First-principles data

[r2SCAN] Mg6Cu2In (0001) [P-62m] (remark: perhaps lowered by a distortion): surface formation energy = 0.70 J/m2
[r2SCAN] Y2ZrO5 [Cmc21]: magnetic moment = 0.00 μ_B/atom
[HSE06] α-MgSO4: calculated bandgap energy = 7.86 eV
[r2SCAN] Zr5InPb3 [P63/mcm]: γ (most stable face and termination) = 0.83 J/m2, Φ (lowest-energy face, lowest-energy termination) = 4.41 eV
[r2SCAN] AgMg2InS4 [Cm]: magnetic moment = 0.00 μ_B/atom
[r2SCAN] α-Hf2O(PO4)2 [C2/m]: compression modulus = 92 GPa
[r2SCAN] Sc4Co3Ru [P4/mmm], (104) surface: work function = 3.82 eV
[r2SCAN] Ag2CdIn2S5 [C2221], elements: metals: lowest energy change on exchanging the positions of two dissimilar atoms = 0.29 eV
[r2SCAN] Nb3Sb2Te5 (100) [I-43m]: surface formation energy = 1.06 J/m2
[r2SCAN] CrBe4Al [P-3m1]: elastic shear modulus = 128 GPa, Young's modulus = 280 GPa
[r2SCAN] CaAg2Bi2 [Cmcm]: formation energy = -0.33 eV atom⁻¹
[r2SCAN+rVV10] Ba2LaBiO6 [C2/m]: magnetic moment = 0.00 μ_B/atom